Calculated properties

The (110) surface plane of α-ytterbium dihydride (t<sub>film</sub> = 7.4 Å) was studied in DFT-PBEsol (remark: 4f levels left out), where its ionization energy equals 4.64 eV. the trigonal Zn₃SSeTe(112̄0) surface (P3m1) (slab thickness = 8.2 Å) was studied in DFT-PBE, where its ionization energy equals 5.55 eV. Within DFT (r2SCAN), the (100) surface plane of KCdSb (P4/nmm, #129) (t<sub>film</sub> = 4.8 Å) is found to have an ionization energy of 2.98 eV. Within DFT-PBE, the (10-11) surface plane of boron subphosphide (B<sub>6</sub>P) (R-3m, #166) (t<sub>film</sub> = 9.5 Å) is found to have an ionization energy of 5.76 eV. A sheet of GaTe (R3m) (2 layers) was studied in optB88-vdW, where its ionization energy equals 5.11 eV. In the lab, GaTe (C2/m) shows an ionisation energy of 4.95 eV. The (111) surface plane of frankdicksonite (barium fluoride) (t<sub>film</sub> = 7.2 Å) was studied in DFT-PBEsol, where its ionization energy equals 7.24 eV. A sheet of PtTeSe was studied in hybrid DFT (HSE06) (remark: doubtful), where its ionization energy equals 5.23 eV. The (110) surface of NaLiSiH6 (F-43m) (5.0 Å film) was studied in rSCAN, where its ionization energy equals 5.22 eV.